{"compound": "Be3 F10 K2 Li2", "space_group": "Fdd2", "method": "r2SCAN+rVV10", "formation energy [eV atom⁻¹]": -3.38}
{"compound": "Fe1 H1", "space_group": "F-43m", "method": "r2SCAN", "formation energy [eV atom⁻¹]": 0.12}
{"compound": "Ca2 Na1 Sb1", "space_group": "R-3m", "method": "HSE06", "formation energy [eV atom⁻¹]": -0.55}
{"compound": "N4 Si2 W1", "space_group": "R3m", "method": "r2SCAN", "formation energy [eV atom⁻¹]": -1.11}
{"compound": "AgBi(IO3)4", "space_group": "Cc", "method": "rev-vdW-DF2", "formation energy [eV atom⁻¹]": -0.54}
{"compound": "Fe2 In1 O4", "space_group": "C2/m", "method": "r2SCAN", "formation energy [eV atom⁻¹]": -1.64}
{"compound": "CsNaH2", "space_group": "P4/mmm", "method": "r2SCAN", "formation energy [eV atom⁻¹]": -0.19}
{"compound": "As1 Cu1 S1 Si1", "space_group": "R3m", "method": "r2SCAN", "formation energy [eV atom⁻¹]": -0.36}
{"compound": "Bi1 Pb1 Sc1 Th1", "space_group": "R3m", "method": "r2SCAN", "formation energy [eV atom⁻¹]": -0.64}
{"compound": "Ba1 Ca1 Sb1", "space_group": "I4/mmm", "method": "r2SCAN+rVV10", "formation energy [eV atom⁻¹]": -1.16}
{"compound": "Hf1 Ir1 Sn1", "space_group": "F-43m", "method": "r2SCAN", "formation energy [eV atom⁻¹]": -0.79}
{"compound": "Pb5 S8 Zn8", "space_group": "P3m1", "method": "r2SCAN", "formation energy [eV atom⁻¹]": -0.69}